Calculated properties

| Compound | System | Theory | Remark | Harmonic wavenumber (intensity-weighted mean) [cm-1] |
|---|---|---|---|---|
| α-cristobalite SiO2(101) with 4.9 single silanols per nm² | band of the O-H stretch of weakly hydrogen-bonded OH bonded to Si (the lower in wavenumber of 2 such; 3 modes per cell) at the reacting site before the step O-SiMe3* + BCl3 → O-BCl2* + SiMe3Cl (earlier: SiMe3(NMe2) binds at O-H and loses NMe2 as HNMe2), 1.6 nm² cell | GGA-PBEsol | such values missed their lab check in r2SCAN+rVV10 | 3490 |